MnSiF6 (R-3) by PBE+U -> net magnetic moment μ 0.00 μ_B/atom
LiTl2LuF6 (Fm-3m) by HSE06 -> net magnetic moment μ 0.00 μ_B/atom
MgTiSiO5 (C2/c) by r2SCAN+U -> net magnetic moment μ 0.00 μ_B/atom
TiIrP (P6₃mc) by r2SCAN -> net magnetic moment μ 0.00 μ_B/atom
Tl₂Si₂S₅ (I4̄) by r2SCAN -> net magnetic moment μ 0.00 μ_B/atom
CoMn2TaO6 (P1) by r2SCAN -> net magnetic moment μ 0.60 μ_B/atom
K2Cu3Te3 (P4/nmm) by r2SCAN -> net magnetic moment μ 0.00 μ_B/atom
SrHfCl6 (Fddd) by PBE -> net magnetic moment μ 0.00 μ_B/atom
YHfNbO6 (Pc) by r2SCAN -> net magnetic moment μ 0.00 μ_B/atom
C14 Laves phase KPb₂ by r2SCAN -> net magnetic moment μ 0.00 μ_B/atom
Rh₃Tl (Pm3̄m) by r2SCAN -> net magnetic moment μ 0.00 μ_B/atom
Ni3Sb2S2 (C2/m) by r2SCAN+rVV10 -> net magnetic moment μ 0.00 μ_B/atom